compound  symmetry  theory  result
intermetallic SrCaAu$_{2}$Sn$_{2}$  P$\bar{3}$m1  SevenNet-0 (machine-learned potential)  elastic constant C44 12.55 GPa; Poisson's ratio (Hill average) 0.355; longitudinal speed of sound in a polycrystal 2.990 km/s; transverse speed of sound in a polycrystal 1.416 km/s; elastic Debye temperature 159.3 K
As4 In4 S1 Zn1  R3m  PBEsol  elastic constant C44 23.00 GPa; Poisson's ratio (Hill average) 0.303; longitudinal speed of sound in a polycrystal 4.125 km/s; transverse speed of sound in a polycrystal 2.193 km/s; elastic Debye temperature 244.5 K
Sn3Si7  R3m  r2SCAN  elastic constant C44 43.05 GPa; Poisson's ratio (Hill average) 0.231; Vickers hardness (empirical estimate) 7.244 GPa; longitudinal speed of sound in a polycrystal 6.017 km/s; transverse speed of sound in a polycrystal 3.560 km/s; elastic Debye temperature 405.6 K
ZrCoZnIn  F-43m  PBEsol  elastic constant C44 68.39 GPa; Poisson's ratio (Hill average) 0.358; longitudinal speed of sound in a polycrystal 4.772 km/s; transverse speed of sound in a polycrystal 2.245 km/s; elastic Debye temperature 299.6 K